When monoclinic Zr2GeSi (P2_1/m) is calculated with DFT-r2SCAN, the reflectance at 450 nm is 46 %, the reflectance at 550 nm is 48 %, the reflectance at 633 nm is 49 % and the reflectance at 650 nm is 50 %.
We ran DFT-r2SCAN on Pd2AuIn (Fm-3m) and found that its reflectance at 450 nm is 46 %, its reflectance at 550 nm is 53 %, its reflectance at 633 nm is 60 % and its reflectance at 650 nm is 61 %.
We ran DFT-r2SCAN on hexagonal Cu2Ge (P-62m) and found that its reflectance at 450 nm is 62 %, its reflectance at 550 nm is 64 %, its reflectance at 633 nm is 59 % and its reflectance at 650 nm is 59 %.
We ran DFT-r2SCAN on MgZrTi2C (P4/mmm) and found that its reflectance at 450 nm is 50 %, its reflectance at 550 nm is 47 %, its reflectance at 633 nm is 52 % and its reflectance at 650 nm is 52 %.